DD-r2SCAN + one-dimensional multiphonon theory with HSE06 coupling predicts that a tungsten-on-hafnium substitution in HfZrO<sub>4</sub> (Pc) (μ<sub>tot</sub>(q = -2) = 2 μB, μ<sub>tot</sub>(q = -3) = 1 μB) (remark: one charge is never the lowest (negative U); from an extrapolated curve; such values missed their lab check badly, and real capture can be far faster) has a direct multiphonon capture cross-section at 300 K (electron capture at charge -2) of 2.8e-18 cm².